First-principles data

CdMg2Bi2 [P-3m1, no. 164] by r2SCAN (remark: without LO-TO splitting) → highest phonon wavenumber at q = 0 (without LO–TO splitting) 207 cm^-1
hcp Au [P63/mmc] by r2SCAN (remark: without LO-TO splitting) → highest phonon wavenumber at q = 0 (without LO–TO splitting) 134 cm^-1
SnSi5 [C2/m, no. 12] by LDA → enthalpy of formation 0.09 eV atom⁻¹
Zn2AsH [P4/mmm, no. 123] by PBEsol → Debye temperature from elastic constants 290.9 K